Within DFT (r2SCAN), Ni8Si (I4/mmm) is found to have a crystal density of 8.80 g/cc, a ΔE vs. competing phases of 27 meV/atom, a crystal binding energy relative to isolated atoms of 4.80 eV per atom and a density of states at the Fermi level of 0.81 per eV per atom.

Ag1 In1 S4 Zn2 (I-42m) was studied in DFT (r2SCAN), where its crystal density equals 4.56 g/cc, its ΔE vs. competing phases equals 18 meV/atom and its crystal binding energy relative to isolated atoms equals 3.26 eV per atom.

Within r²SCAN+rVV10, sulvanite-type Cu3VTe4 (P-43m) is found to have a crystal density of 6.25 g/cc, a ΔE vs. competing phases of -26 meV/atom and a crystal binding energy relative to isolated atoms of 3.69 eV per atom.

Within r²SCAN+rVV10, thorium oxyselenide (P4/nmm) is found to have a crystal density of 9.52 g/cc, a ΔE vs. competing phases of -109 meV/atom and a crystal binding energy relative to isolated atoms of 7.24 eV per atom. When it is measured, the density is 9.49 g/cm³ (PbFCl type, X-ray density, X-ray diffraction).

Within rev-vdW-DF2, O6 Pa2 Sr1 (P-3m1) is found to have a crystal density of 8.49 g/cc and a ΔE vs. competing phases of 26 meV/atom.

Within DFT (r2SCAN), Mo2 Ta5 W5 (C2/m) is found to have a crystal density of 16.80 g/cc, a ΔE vs. competing phases of 28 meV/atom, a crystal binding energy relative to isolated atoms of 7.69 eV per atom and a density of states at the Fermi level of 0.51 per eV per atom.

Within DFT (r2SCAN), As3 In5 S3 (Cm) is found to have a crystal density of 4.76 g/cc and a crystal binding energy relative to isolated atoms of 3.20 eV per atom.

Bi8 Se9 (R-3m) was studied in r²SCAN+rVV10, where its crystal density equals 7.82 g/cc, its ΔE vs. competing phases equals 4 meV/atom, its crystal binding energy relative to isolated atoms equals 3.01 eV per atom and its density of states at the Fermi level equals 0.04 per eV per atom.

Within DFT (r2SCAN), C4 Nb3 Sc1 (Pm-3m) is found to have a crystal density of 6.77 g/cc, a ΔE vs. competing phases of 20 meV/atom, a crystal binding energy relative to isolated atoms of 7.43 eV per atom and a density of states at the Fermi level of 0.29 per eV per atom.

ordered AuTe₀.₅S₀.₅ (Cm) was studied in DFT (r2SCAN), where its crystal density equals 8.87 g/cc, its ΔE vs. competing phases equals 19 meV/atom and its crystal binding energy relative to isolated atoms equals 3.12 eV per atom.

Within DFT (r2SCAN), Ga1 Ge1 Mn2 (P2₁) is found to have a crystal density of 7.20 g/cc, a ΔE vs. competing phases of 77 meV/atom, a crystal binding energy relative to isolated atoms of 3.41 eV per atom and a density of states at the Fermi level of 0.48 per eV per atom.

ordered Ta₀.₇₅Nb₀.₂₅C (Cmmm) was studied in DFT (r2SCAN), where its crystal density equals 12.74 g/cc, its ΔE vs. competing phases equals 9 meV/atom, its crystal binding energy relative to isolated atoms equals 8.27 eV per atom and its density of states at the Fermi level equals 0.31 per eV per atom.

Within r²SCAN+U, Sr18Ni13O42 (P1) is found to have a crystal density of 5.40 g/cc and a ΔE vs. competing phases of 22 meV/atom.

C2 Hf3 O1 (C2/m) was studied in DFT (r2SCAN), where its crystal density equals 12.96 g/cc, its ΔE vs. competing phases equals 36 meV/atom, its crystal binding energy relative to isolated atoms equals 7.87 eV per atom and its density of states at the Fermi level equals 0.23 per eV per atom.

As2 Te1 Y3 (Immm) was studied in DFT (r2SCAN), where its crystal density equals 5.75 g/cc, its crystal binding energy relative to isolated atoms equals 5.16 eV per atom and its density of states at the Fermi level equals 0.279 per eV per atom.

Within DFT (r2SCAN), Ge2 Rh3 Sc1 (P6₃/mmc) is found to have a crystal density of 9.12 g/cc, a ΔE vs. competing phases of 9 meV/atom, a crystal binding energy relative to isolated atoms of 5.52 eV per atom and a density of states at the Fermi level of 0.32 per eV per atom.